{"compound": "Al2Zr3Sc", "space_group": "Pnma", "method": "r²SCAN", "reflectance (λ = 450 nm) [%]": 53, "reflectance (λ = 550 nm) [%]": 56, "reflectance (λ = 633 nm) [%]": 58, "reflectance (λ = 650 nm) [%]": 58}
{"compound": "Zn2IrMgSr", "space_group": "P4/mmm", "method": "r²SCAN", "reflectance (λ = 450 nm) [%]": 35, "reflectance (λ = 550 nm) [%]": 31, "reflectance (λ = 633 nm) [%]": 28, "reflectance (λ = 650 nm) [%]": 28}
{"compound": "Sr2RhIrGe2", "space_group": "Ibam", "method": "r²SCAN+rVV10", "reflectance (λ = 450 nm) [%]": 28, "reflectance (λ = 550 nm) [%]": 42, "reflectance (λ = 633 nm) [%]": 49, "reflectance (λ = 650 nm) [%]": 48}
{"compound": "Mo8WV3", "space_group": "Immm", "method": "r²SCAN", "reflectance (λ = 450 nm) [%]": 58, "reflectance (λ = 550 nm) [%]": 58, "reflectance (λ = 633 nm) [%]": 58, "reflectance (λ = 650 nm) [%]": 59}